Calculated properties

| Crystal | Case | Functional | Remark | Result |
|---|---|---|---|---|
| first-formed intermediate in the aqueous reaction of H3PO4 with the SiCN model cluster Si(NH2)3-N(CH3)SiH3 that cleaves the silicon–nitrogen bond | 3 further explicit waters, etchant at 1 mol/L, associative path; at this point: adduct | B3LYP-D4/C-PCM | - | Si-N distance (bond to the leaving group) 1.734 Å; Si-O distance (new bond) 1.666 Å; angle between the new bond and the bond to the leaving group 113 degrees |
| gas-phase ligand exchange SiH3N(CH3)2 + Al(N(CH3)2)3 → SiH2(N(CH3)2)2 + AlH(N(CH3)2)2 | - | ωB97X-D3(BJ) | - | Si-N distance (new bond in the first product) 1.71 Å; Si-N Mayer bond order (new bond in the first product) 1.12; Hirshfeld charge on the Si in the first product 0.38 e; Al-H distance (new bond in the second product) 1.58 Å; Al-H Mayer bond order (new bond in the second product) 0.98; Hirshfeld charge on the Al in the second product 0.53 e |
| third intermediate in the aqueous cleavage of the Si-N bond of SiH(NH2)2-NHSiH3 (a cluster model of hydrogen-rich nitride or polysilazane) by HF2⁻ | 3 further explicit waters, etchant at 1 mol/L, associative path; at this point: adduct | B3LYP-D4/C-PCM | - | Si-N distance (bond to the leaving group) 2.016 Å |
| gaseous Si(NMe2)2 | name: bis(dimethylamido)silicon | ωB97X-D3(BJ) | - | Si-N distance (center to ligand) 1.727 Å; N-Si-N angle 105 degrees |
| second transition state in the aqueous cleavage of the Si-N bond of SiH2(NH2)-NHSiH3 (a cluster model of hydrogen-rich nitride or polysilazane) by acid hydrolysis with H3O⁺ | 3 further explicit waters, etchant at 1 mol/L, associative path; at this point: H transfer | B3LYP-D4/C-PCM | - | Si-N distance (bond to the leaving group) 1.750 Å; magnitude of the imaginary frequency 525 cm-1 |
| intermediate in the aqueous cleavage of the Si-N bond of Si(OH)3-NHSiH3 (a cluster model of silicon nitride) by water | 3 further explicit waters, in pure water, associative path; at this point: adduct | B3LYP-D4/C-PCM | - | Si-N distance (bond to the leaving group) 2.079 Å |
| the fourth transition state in the aqueous cleavage of the Si-N bond of Si(NH2)3-NH2 (a cluster model of silicon nitride) by HF with H3PO4 | 3 further explicit waters, etchant at 1 mol/L, its parts already together, associative path; at this point: Si-N breaks | B3LYP-D4/C-PCM | - | Si-N distance (bond to the leaving group) 2.941 Å; magnitude of the imaginary frequency 104 cm-1 |
| first transition state of the Si-N bond-breaking wet-etch reaction of Si(NHSiH3)3-NH2 (SiN_x cluster model) with aqueous H2PO4⁻ | 3 further explicit waters, etchant at 1 mol/L, associative path; at this point: Si-O forms | B3LYP-D4/C-PCM | - | Si-N distance (bond to the leaving group) 1.856 Å; magnitude of the imaginary frequency 76 cm-1; Si-O distance (forming bond) 2.286 Å; angle between the forming bond and the bond to the leaving group 78 degrees |
| second transition state in the aqueous cleavage of the Si-N bond of Si(OH)3-NHSiH3 (a cluster model of silicon nitride) by water (helped by H2PO4⁻) | 3 further explicit waters, etchant at 1 mol/L, associative path; at this point: H transfer | B3LYP-D4/C-PCM | - | Si-N distance (bond to the leaving group) 2.000 Å; magnitude of the imaginary frequency 641 cm-1 |
| second transition state in the aqueous cleavage of the Si-N bond of Si(OH)2-NH in the ring Si(OH)2NH(SiH2NH)3 (a cluster model of silicon nitride) by HF with H3O⁺ | 3 further explicit waters, etchant at 1 mol/L, its parts already together, associative path; at this point: Si-N breaks | B3LYP-D4/C-PCM | - | Si-N distance (bond to the leaving group) 2.404 Å; magnitude of the imaginary frequency 188 cm-1 |
| first intermediate (INT1) of H3PO4-promoted hydrolytic Si–N scission in the SiN_x model cluster Si(NHSiH3)F2-NHSiH3 in water | 3 further explicit waters, etchant at 1 mol/L, associative path; at this point: adduct | B3LYP-D4/C-PCM | - | Si-N distance (bond to the leaving group) 1.741 Å; Si-O distance (new bond) 1.828 Å; angle between the new bond and the bond to the leaving group 90 degrees |
| first-order saddle point on the gas-phase potential energy surface for C6H5NH2 + SiCl(OSiH3)3 → HCl + Si(OSiH3)3(NHC6H5) | singlet path, step 1 of 2; second reactant: a molecular model of a chloride; surface modeled: silica | ωB97X-D3(BJ) | - | Si-N distance (bond that the reaction forms) 1.98 Å; Si-N Mayer bond order (bond that the reaction forms) 0.69 |
| third transition state for cleavage of the Si–N bond in the SiCN cluster model Si(CH3)(NH2)2-NHSiH3 by HF2⁻ in aqueous solution | 3 further explicit waters, etchant at 1 mol/L, associative path; at this point: H transfer | B3LYP-D4/C-PCM | - | Si-N distance (bond to the leaving group) 2.090 Å; magnitude of the imaginary frequency 802 cm-1 |
| Si(NH2)(OH)2-NH2 (silicon nitride cluster model) + OH⁻ in water at the first intermediate of Si-N cleavage | 3 further explicit waters, etchant at 1 mol/L, associative path; at this point: adduct | B3LYP-D4/C-PCM | - | Si-N distance (bond to the leaving group) 1.776 Å |
| third intermediate in the aqueous cleavage of the Si-N bond of Si(NH2)2(OH)-N(SiH3)2 (a cluster model of silicon nitride) by HF with H3O⁺ | 3 further explicit waters, etchant at 1 mol/L, its parts already together, associative path; at this point: adduct | B3LYP-D4/C-PCM | - | Si-N distance (bond to the leaving group) 1.795 Å; Si-F distance (new bond) 1.698 Å; angle between the new bond and the bond to the leaving group 94 degrees |
| first intermediate in the aqueous cleavage of the Si-N bond of Si(NH2)2F-NHSiH3 (a cluster model of silicon nitride) by two HF | 3 further explicit waters, etchant at 1 mol/L, its parts already together, associative path; at this point: adduct | B3LYP-D4/C-PCM | - | Si-N distance (bond to the leaving group) 1.720 Å |
| SiH(OH)2-NHSiH3 (silicon nitride cluster model) + HF2⁻ in water at the first intermediate of Si-N cleavage | 3 further explicit waters, etchant at 1 mol/L, associative path; at this point: adduct | B3LYP-D4/C-PCM | - | Si-N distance (bond to the leaving group) 1.760 Å; Si-F distance (new bond) 1.735 Å; angle between the new bond and the bond to the leaving group 91 degrees |
| fourth transition state in the aqueous cleavage of the Si-N bond of Si(NH2)3-NHSi(OH)3 (a cluster model of silicon nitride) by H3PO4 | 3 further explicit waters, etchant at 1 mol/L, associative path; at this point: Si-N breaks | B3LYP-D4/C-PCM | - | Si-N distance (bond to the leaving group) 2.652 Å; magnitude of the imaginary frequency 95 cm-1 |
| the first transition state in the aqueous cleavage of the Si-N bond of Si(NH2)(OH)2-NHSiH3 (a cluster model of silicon nitride) by water (helped by H3PO4) | 3 further explicit waters, etchant at 1 mol/L, associative path; at this point: Si-O forms | B3LYP-D4/C-PCM | - | Si-N distance (bond to the leaving group) 1.696 Å; magnitude of the imaginary frequency 58 cm-1; Si-O distance (forming bond) 2.788 Å; angle between the forming bond and the bond to the leaving group 79 degrees |
| 2nd Si-N hydrolysis intermediate (Si nitride model cluster: Si(NHSiH3)(NH2)2-NH2, assisting species: H3PO4, solvent: water) | 3 further explicit waters, etchant at 1 mol/L, associative path; at this point: adduct | B3LYP-D4/C-PCM | - | Si-N distance (bond to the leaving group) 1.960 Å; Si-O distance (new bond) 1.672 Å; angle between the new bond and the bond to the leaving group 92 degrees |
| TS1 for cleavage of the Si–N bond of Si(NH2)3–NH2 (silicon nitride cluster model) by aqueous H3PO4 | 3 further explicit waters, etchant at 1 mol/L, associative path; at this point: Si-O forms and H transfer | B3LYP-D4/C-PCM | - | Si-N distance (bond to the leaving group) 1.690 Å; magnitude of the imaginary frequency 34 cm-1; Si-O distance (forming bond) 2.772 Å; angle between the forming bond and the bond to the leaving group 78 degrees |
| second TS of Si-N bond scission by the HF2⁻ ion in aqueous solution (Si(OH)2F-NHSiH3 cluster model of silicon nitride) | 3 further explicit waters, etchant at 1 mol/L, associative path; at this point: 2 H transfers | B3LYP-D4/C-PCM | - | Si-N distance (bond to the leaving group) 1.815 Å; magnitude of the imaginary frequency 1028 cm-1 |
| the first transition state in the aqueous cleavage of the Si-N bond of Si(NHSiH3)2F-NHSiH3 (a cluster model of silicon nitride) by HO2⁻ (keeping its O-O bond) | 3 further explicit waters, etchant at 1 mol/L, associative path; at this point: Si-O forms | B3LYP-D4/C-PCM | - | Si-N distance (bond to the leaving group) 1.700 Å; magnitude of the imaginary frequency 36 cm-1; Si-O distance (forming bond) 2.918 Å; angle between the forming bond and the bond to the leaving group 73 degrees |
| third intermediate in the aqueous cleavage of the Si-N bond of Si(NHSiH3)(OSiH3)(OH)-NHSiH3 (a cluster model of silicon oxynitride) by HF2⁻ | 3 further explicit waters, etchant at 1 mol/L, associative path; at this point: adduct | B3LYP-D4/C-PCM | - | Si-N distance (bond to the leaving group) 2.017 Å; Si-F distance (new bond) 1.722 Å; angle between the new bond and the bond to the leaving group 177 degrees |
| transition state of the gas-phase reaction Si(CH3)3(NHSi(CH3)3) + Si(CH3)(OSiH3)3 → Si(CH3)4 + Si(CH3)3(NHSi(OSiH3)3) | singlet path; second reactant: a molecular model of a methyl; surface modeled: a low-k organosilicate | ωB97X-D3(BJ) | - | Si-N distance (forming bond) 1.79 Å; Si-N Mayer bond order (forming bond) 0.88 |
| second intermediate in the aqueous cleavage of the Si-N bond of SiF2-NH in the ring SiF2NH(SiH2NH)2 (a cluster model of silicon nitride) by water | 3 further explicit waters, in pure water, associative path; at this point: adduct | B3LYP-D4/C-PCM | - | Si-N distance (bond to the leaving group) 1.753 Å; Si-O distance (new bond) 1.675 Å; angle between the new bond and the bond to the leaving group 123 degrees |
| fourth transition state in the aqueous cleavage of the Si-N bond of Si(NH2)2F-NHSiH3 (a cluster model of silicon nitride) by HF2⁻ | 6 further explicit waters, etchant at 1 mol/L, associative path; at this point: Si-N breaks | B3LYP-D4/C-PCM | - | Si-N distance (bond to the leaving group) 2.889 Å; magnitude of the imaginary frequency 47 cm-1 |
| third transition state in the aqueous cleavage of the Si-N bond of SiF3-NH2 (a cluster model of silicon nitride) by acid hydrolysis with H3O⁺ | 3 further explicit waters, etchant at 1 mol/L, associative path; at this point: H transfer | B3LYP-D4/C-PCM | a structure keeps a stray imaginary mode | Si-N distance (bond to the leaving group) 1.926 Å; magnitude of the imaginary frequency 454 cm-1 |
| first intermediate in the aqueous cleavage of the Si-N bond of Si(NH2)2(OH)-NHSiH3 (a cluster model of silicon nitride) by water (helped by ethylenediamine) | 3 further explicit waters, etchant at 1 mol/L, associative path; at this point: adduct | B3LYP-D4/C-PCM | - | Si-N distance (bond to the leaving group) 1.757 Å |
| second transition state in the aqueous cleavage of the Si-N bond of Si(NH2)2F-NHSiH3 (a cluster model of silicon nitride) by water (helped by H2PO4⁻) | 3 further explicit waters, etchant at 1 mol/L, associative path; at this point: H transfer | B3LYP-D4/C-PCM | - | Si-N distance (bond to the leaving group) 1.724 Å; magnitude of the imaginary frequency 717 cm-1 |
| the second transition state in the aqueous cleavage of the Si-N bond of Si(OH)3-NH2 (a cluster model of silicon nitride) by two HF | 3 further explicit waters, etchant at 1 mol/L, its parts already together, associative path; at this point: Si-N breaks | B3LYP-D4/C-PCM | - | Si-N distance (bond to the leaving group) 2.921 Å; magnitude of the imaginary frequency 50 cm-1 |
| the fourth intermediate in the aqueous cleavage of the Si-N bond of Si(NH2)2-NH in the ring Si(NH2)2NH(SiH2NH)2 (a cluster model of silicon nitride) by HF | 3 further explicit waters, etchant at 1 mol/L, associative path; at this point: adduct | B3LYP-D4/C-PCM | - | Si-N distance (bond to the leaving group) 2.073 Å; Si-F distance (new bond) 1.719 Å; angle between the new bond and the bond to the leaving group 176 degrees |